1. clean cobalt (0001) surface, ordered monolayer of the phosphonic acid C6H6F9O3P (R-PO(OH)2 → RPO3H* + ½ H2, R = 1H,1H,2H,2H-perfluorohexyl), Γ = 2.72 molecules nm⁻², 1/cell: optB88-vdW on rev-vdW-DF2 geometries (remark: not checked against measurements) reaction energy per molecule (from the uncoated surface and the gas, negative if favourable) -2.16 eV
2. SiC (space group P63mc), 6H polytype, in tension along [2-1-10], other stresses relaxed: r2SCAN meta-GGA transverse strain (perpendicular to the load and to [0001], at 30% tensile strain) -7.3 %, transverse strain (perpendicular to the load and to [0001], at 32.5% tensile strain) -8.2 %, transverse strain (perpendicular to the load and to [0001], at 35% tensile strain) -9.0 %, transverse strain (perpendicular to the load and to [0001], at 37.5% tensile strain) -9.9 %